DFT results

## N-doped m-HfO₂ (P21/c), 3.12% of anion sites substituted, with 1.56% compensating O vacancies, lattice-matched to the (111) plane of the polar phase at 0% biaxial strain, in its own lowest-energy orientation, Hf₃₂O₆₁N₂ supercell
r²SCAN+rVV10 results
remark: the monoclinic phase is strongly distorted
mean atomic charge of Hf from Bader analysis: 2.72 e
mean atomic charge of N from Bader analysis: -1.76 e
mean atomic charge of O from Bader analysis: -1.37 e

## tetragonal HfO₂ (P42/nmc), relaxed lattice, no epitaxial constraint
r²SCAN+rVV10 results
mean atomic charge of Hf from Bader analysis: 2.74 e
mean atomic charge of O from Bader analysis: -1.37 e

## t-Hf₀.₅Zr₀.₅O₂ (space group P42/nmc) with uncompensated vacancies on 1.56% of the O sublattice, epitaxial constraint: polar phase (001), biaxial strain -2%, orientation of lowest energy for this phase, 1 SQS, Hf₁₆Zr₁₆O₆₃
r²SCAN+rVV10 results
mean atomic charge of Hf from Bader analysis: 2.73 e
mean atomic charge of Zr from Bader analysis: 2.62 e
mean atomic charge of O from Bader analysis: -1.36 e

## m-HfO₂ (space group P21/c) with uncompensated oxygen vacancies at 1.56% of oxygen sites, variable-cell relaxation to zero stress, Hf₃₂O₆₃ supercell
r²SCAN+rVV10 results
mean atomic charge of Hf from Bader analysis: 2.68 e
mean atomic charge of O from Bader analysis: -1.36 e

## polar orthorhombic (Pca21) Hf₀.₅Zr₀.₅O₂, epitaxial constraint: polar phase (111), biaxial strain +3%, orientation of lowest energy for this phase, 1 SQS, Hf₁₆Zr₁₆O₆₄
r²SCAN+rVV10 results
mean atomic charge of Hf from Bader analysis: 2.74 e
mean atomic charge of Zr from Bader analysis: 2.69 e
mean atomic charge of O from Bader analysis: -1.36 e

## HfO₂, polar orthorhombic Pca21 structure, O sublattice 1.56% vacant with no charge compensation, Hf₃₂O₆₃ supercell, +2% biaxial strain in the (001) film plane
r²SCAN+rVV10 results
mean atomic charge of Hf from Bader analysis: 2.70 e
mean atomic charge of O from Bader analysis: -1.37 e